- BaSr2Mg [P4mm]: GGA-PBEsol calculated density 3.049 g/cm3, average nearest-neighbor distance 3.760 Å, cell length a 4.221 Å, cell length c 10.29 Å, mean nearest-neighbour (NN) distance of strontium for a coordination number of 13 4.164 Å
- Ga4P2AsSb [I-4]: GFN1-xTB (tight binding) isotropic shear modulus μ (Hill approximation) 31.12 GPa, Young's modulus E in the Hill approximation 80.19 GPa, C11 92.06 GPa, C12 48.21 GPa, C13 49.14 GPa, C33 91.45 GPa